Calculated properties

| crystal | symmetry | system | theory | remark | result |
|---|---|---|---|---|---|
| TiGe | No. 194 | - | r2SCAN | doubtful | mean magnitude of the group velocity on the Fermi surface 3.041 10⁵ m/s |
| CsCl | No. 216 | - | PBE | - | total energy with respect to the CsCl structure type 37.62 meV/atom |
| cristobalite-type BAsO4 | I-4 | at 10 GPa | PBEsol | without LO-TO splitting | highest optical phonon frequency at Γ 966 cm⁻¹ |
| AlCu | No. 166 | - | PBEsol | - | DOS within ~0.2 eV of EF 0.311 states/eV per atom; mean magnitude of the group velocity on the Fermi surface 9.491 10⁵ m/s; Drude ħω_p (rms average over x, y and z) 8.316 eV; free-carrier plasma energy in the ab plane 8.727 eV; Drude plasma energy ħω_p along the c axis 7.428 eV; mean ρ0 × λ over crystal directions 7.536 10⁻¹⁶ Ω m² |